Task: estimate the r2SCAN+U shifted to the HSE06 gap result for orthorhombic CuMn₂O₄ (copper manganite) (Imma, No. 74).
Answer: refractive index for 589 nm light polarised parallel to the a-axis 2.99, refractive index n_b at 589 nm 2.86 and n (E ∥ c, λ = 589 nm) 3.28

Q: What does r2SCAN+SOC give for monoclinic AuAsOSe (P2₁, No. 4)?
A: The spin-splitting energy ΔE (VB) is 0.00 meV, the valence-band spin-splitting coefficient α is 0.10 eV Å and the spin-splitting energy ΔE (CB) is 32 meV.